1. C40 chromium disilicide (space group P6<sub>2</sub>22, #180), Te<sub>Cr</sub>, x_Te = 4.17%: r²SCAN length of lattice vector a 4.409 Å, c-axis length 6.346 Å, average of the 10 shortest interatomic distances from the doping site 2.651 Å, relative change in mean atomic volume 2.503 %
2. Ge<sub>2</sub>SiN<sub>4</sub> (space group I4<sub>1</sub>/amd, #141), In<sub>Ge</sub>, sublattice concentration 1/8: r²SCAN length of lattice vector a 5.756 Å, c-axis length 8.153 Å, average of the 6 shortest interatomic distances from the doping site 2.146 Å, relative change in mean atomic volume 3.141 %
3. barium nitride hydride (space group P-3m1, #164): PBEsol length of lattice vector a 3.859 Å, c-axis length 6.771 Å, crystal density 5.507 g/cm³, average nearest-neighbour interatomic distance 2.749 Å, avg. distance from Ba to its 6 NNs 2.802 Å
4. Pd<sub>2</sub>CuAl<sub>4</sub> (space group P4/mmm, #123), Ge<sub>Al</sub>, sublattice concentration 1/16: r²SCAN length of lattice vector a 4.216 Å, c-axis length 5.962 Å, average of the 12 shortest interatomic distances from the doping site 2.811 Å, relative change in mean atomic volume 0.206 %
5. TiIrSi (space group Pnma): r²SCAN length of lattice vector a 6.259 Å, b-axis lattice constant 3.850 Å, c-axis length 7.199 Å
6. Y2Ru3Ge5 (space group C2/c), Sn substituting for Ge (4-fold site), 1 in 20: r²SCAN length of lattice vector a 13.72 Å, b-axis lattice constant 9.807 Å, c-axis length 5.831 Å, average of the 4 shortest interatomic distances from the doping site 2.676 Å, relative change in mean atomic volume 1.248 %
7. In<sub>6</sub>GaN<sub>7</sub> (space group R-3, #148), Hg<sub>In</sub>, sublattice concentration 1/12: r²SCAN length of lattice vector a 8.677 Å, c-axis length 8.027 Å, average of the 6 shortest interatomic distances from the doping site 2.432 Å, relative change in mean atomic volume 1.845 %
8. Fe<sub>5</sub>Ni<sub>7</sub> (space group Cmmm, #65): PBEsol length of lattice vector a 4.934 Å, b-axis lattice constant 14.86 Å, c-axis length 3.507 Å, crystal density 8.914 g/cm³, average nearest-neighbour interatomic distance 2.463 Å, avg. distance from Fe to its 12 NNs 2.477 Å
9. NaAuGe (space group Imm2, #44), Pd<sub>Au</sub>, sublattice concentration 1/8: r²SCAN length of lattice vector a 4.413 Å, b-axis lattice constant 7.260 Å, c-axis length 7.478 Å, average of the 3 shortest interatomic distances from the doping site 2.502 Å, relative change in mean atomic volume -0.875 %
10. MgAu6 (space group P4/mmm): r²SCAN length of lattice vector a 4.016 Å, c-axis length 8.134 Å
11. La<sub>2</sub>GeS<sub>5</sub> (space group Pbam, #55): r²SCAN length of lattice vector a 8.014 Å, b-axis lattice constant 11.08 Å, c-axis length 3.937 Å
12. Sn<sub>3</sub>Ge<sub>3</sub>Se<sub>4</sub>Te<sub>2</sub> (space group Cm, #8), As<sub>Te</sub> (next to 4 Ge and 2 Sn), sublattice concentration 1/6: r²SCAN length of lattice vector a 18.29 Å, b-axis lattice constant 4.093 Å, c-axis length 8.795 Å, average of the 6 shortest interatomic distances from the doping site 2.877 Å, relative change in mean atomic volume -2.127 %
13. alpha-TiCr<sub>2</sub>, Sb<sub>Ti</sub>, x_Sb = 25%: r²SCAN length of lattice vector a 6.847 Å, average of the 16 shortest interatomic distances from the doping site 2.880 Å, relative change in mean atomic volume 1.038 %
14. Mg<sub>2</sub>TiSiN<sub>4</sub> (space group Pmn2<sub>1</sub>, #31): HSE06 length of lattice vector a 6.367 Å, b-axis lattice constant 5.687 Å, c-axis length 5.044 Å
15. Ti<sub>2</sub>NbGe<sub>6</sub> (space group C222, #21): r²SCAN length of lattice vector a 4.938 Å, b-axis lattice constant 8.539 Å, c-axis length 6.784 Å, crystal density 7.249 g/cm³, average nearest-neighbour interatomic distance 2.662 Å, separation of the closest pair of atoms 2.648 Å
16. molybdenum phosphide (space group P3m1, #156), Y<sub>Mo</sub>, sublattice concentration 1/18: r²SCAN length of lattice vector a 3.267 Å, c-axis length 3.199 Å, average of the 6 shortest interatomic distances from the doping site 2.602 Å, relative change in mean atomic volume 2.548 %